Computed values

crystal; case; method; remark; result
Si-terminated ZrSi2(021) slab with one Rh atom substituted for Si in its uppermost atomic plane; axes c < a < b; rev-vdW-DF2; this method missed its lab check on pure metals; "substitution energy (Rh taken from solid Rh, Si returned to solid Si) 0.60 eV; segregation energy (from the like site 5.6 Å deep, negative if this site is favored) -0.43 eV"
substitutional Hf replacing one Ti atom at a depth of 0.2 Å beneath the TiN(100) surface; -; r2SCAN+rVV10 on rescaled rev-vdW-DF2 geometries; the same calculation in rev-vdW-DF2 missed its lab check on pure metals; "substitution energy (Hf taken from solid Hf, Ti returned to solid Ti) -0.26 eV; segregation energy (from the like site 4.2 Å deep, negative if this site is favored) -0.47 eV"
N-terminated (10-11) surface of epsilon-phase TaN containing one Sb-on-Ta point defect at a depth of 0.9 Å; structural relaxation displaces antimony from the site; r2SCAN+rVV10 on rescaled rev-vdW-DF2 geometries; "the same calculation in rev-vdW-DF2 missed its lab check on pure metals; metastable, as a structure with a displaced host atom lies lower"; "substitution energy (Sb taken from gaseous SbH3 minus 3/2 H2, Ta returned to solid Ta) 1.23 eV; segregation energy (from the like site 3.3 Å deep, negative if this site is favored) -2.51 eV"
Rh(100) with one Rh atom 3.7 Å below the surface replaced by Pd; -; rev-vdW-DF2; this method missed its lab check on pure metals; substitution energy (Pd taken from solid Pd, Rh returned to solid Rh) 0.27 eV
Sn_Ru in a-Ru46W28N26; mean across local environments, one per site; RPBE on r2SCAN geometries; "not checked against measurements; a learned potential made the glass; only 2 sites gave a value"; substitution energy (against bulk Sn and bulk Ru) 0.15 eV
W in place of one Ru atom 4.4 Å below the Ru(10-11) surface; -; r2SCAN+rVV10 on rescaled rev-vdW-DF2 geometries; the same calculation in rev-vdW-DF2 missed its lab check on pure metals; substitution energy (W taken from solid W, Ru returned to solid Ru) -0.21 eV
Si on Ta's site in amorphous Ni50Ta50; mean over sites; RPBE on r2SCAN geometries; "not checked against measurements; a learned potential made the glass; only 2 sites gave a value"; substitution energy (against bulk Si and bulk Ta) -0.94 eV
Ti_Ni in a-Ni55W45; mean across local environments, one per site; PBEsol on r2SCAN geometries; "not checked against measurements; a learned potential made the glass"; substitution energy (against bulk Ti and bulk Ni) -0.18 eV
In_Ru in a-Ru50Ti50; mean across local environments, one per site; RPBE on r2SCAN geometries; "not checked against measurements; a learned potential made the glass"; substitution energy (against bulk In and bulk Ru) 0.81 eV
one Ge atom filling a single Co vacancy 3.8 Å beneath the Co/Si-terminated (110) facet of CoSi2; -; r2SCAN+rVV10 on rescaled rev-vdW-DF2 geometries; the same calculation in rev-vdW-DF2 missed its lab check on pure metals; substitution energy (Ge taken from solid Ge, Co returned to ferromagnetic solid Co) 2.37 eV
Sn in place of one Si atom 5.4 Å below the Si-terminated C49-TiSi2(021) surface; axes a < c < b; RPBE on rescaled rev-vdW-DF2 geometries; "the same calculation in rev-vdW-DF2 missed its lab check on pure metals; the real surface would probably be partly covered by its own adatoms"; substitution energy (Sn taken from solid α-Sn, Si returned to solid Si) 1.64 eV
substitutional Pd on the Rh site 0.8 Å below the Si-terminated (011) surface of MnP-type RhSi; lattice parameters b < a < c; rev-vdW-DF2; this method missed its lab check on pure metals; "substitution energy (Pd taken from solid Pd, Rh returned to solid Rh) 0.15 eV; segregation energy (from the like site 3.3 Å deep, negative if this site is favored) -0.22 eV"
Si-terminated hexagonal MoSi2(10-11) surface with one Si atom of its top plane replaced by Hf; -; BEEF-vdW on rescaled rev-vdW-DF2 geometries; the same calculation in rev-vdW-DF2 missed its lab check on pure metals; "substitution energy (Hf taken from solid Hf, Si returned to solid Si) -0.03 eV; segregation energy (from the like site 4.5 Å deep, negative if this site is favored) -1.49 eV"
Pd in place of one Ir atom 2.3 Å below the Al/Ir-terminated IrAl(110) surface; -; BEEF-vdW on rescaled rev-vdW-DF2 geometries; the same calculation in rev-vdW-DF2 missed its lab check on pure metals; "substitution energy (Pd taken from solid Pd, Ir returned to solid Ir) 0.13 eV; segregation energy (from the like site 4.4 Å deep, negative if this site is favored) -0.35 eV"
Sb_Ta in a-Ru50Ta50; mean across local environments, one per site; DFT-r2SCAN; "not checked against measurements; a learned potential made the glass; only 2 sites gave a value"; substitution energy (against bulk Sb and bulk Ta) 0.73 eV
Ni/Si-terminated NiSi(010) with one Si atom 1.6 Å below the surface replaced by In; lattice parameters b < a < c; BEEF-vdW on rescaled rev-vdW-DF2 geometries; "the same calculation in rev-vdW-DF2 missed its lab check on pure metals; metastable, as a structure with a displaced host atom lies lower"; "substitution energy (In taken from gaseous InH3 minus 3/2 H2, Si returned to solid Si) -0.56 eV; segregation energy (from the like site 5.0 Å deep, negative if this site is favored) -0.02 eV"
H in place of one Rh atom 2.3 Å below the Al/Rh-terminated RhAl(110) surface; H sits at the side of the vacancy, whose formation is included; RPBE on rescaled rev-vdW-DF2 geometries; the same calculation in rev-vdW-DF2 missed its lab check on pure metals; "substitution energy (H taken from gaseous ½ H2, Rh returned to solid Rh) 2.41 eV; segregation energy (from the like site 4.3 Å deep, negative if this site is favored) -0.36 eV"
Zr substituting for one Pt atom at a depth of 4.0 Å in Si-terminated PtSi(011); lattice parameters b < a < c; BEEF-vdW on rescaled rev-vdW-DF2 geometries; the same calculation in rev-vdW-DF2 missed its lab check on pure metals; substitution energy (Zr taken from solid Zr, Pt returned to solid Pt) 0.55 eV
Mg_Ti in a-Ti38B25N37; mean across local environments, one per site; PBEsol on r2SCAN geometries; "not checked against measurements; a learned potential made the glass"; substitution energy (against bulk Mg and bulk Ti) 1.70 eV
Nb_Al in CuAl2(001) (θ phase, Al termination, depth 4.7 Å); -; RPBE on rescaled rev-vdW-DF2 geometries; the same calculation in rev-vdW-DF2 missed its lab check on pure metals; substitution energy (Nb taken from solid Nb, Al returned to solid Al) 0.21 eV
Pd substituting for one Nb atom at a depth of 3.3 Å in Si-terminated NbSi2(10-12); -; BEEF-vdW on rescaled rev-vdW-DF2 geometries; the same calculation in rev-vdW-DF2 missed its lab check on pure metals; "substitution energy (Pd taken from solid Pd, Nb returned to solid Nb) 1.47 eV; segregation energy (from the like site 4.1 Å deep, negative if this site is favored) -0.38 eV"
Sb_Cu in a-Cu50Zr50; mean across local environments, one per site; PBEsol on r2SCAN geometries; "not checked against measurements; a learned potential made the glass"; substitution energy (against bulk Sb and bulk Cu) -0.80 eV
Hf in place of one Al atom 2.1 Å below the Al/Ru-terminated RuAl(110) surface; -; rev-vdW-DF2; this method missed its lab check on pure metals; "substitution energy (Hf taken from solid Hf, Al returned to solid Al) -0.50 eV; segregation energy (from the like site 4.2 Å deep, negative if this site is favored) -0.08 eV"
Ge on Ta's site in amorphous Ta4N; mean over sites; PBEsol on r2SCAN geometries; "not checked against measurements; a learned potential made the glass"; substitution energy (against bulk Ge and bulk Ta) 0.45 eV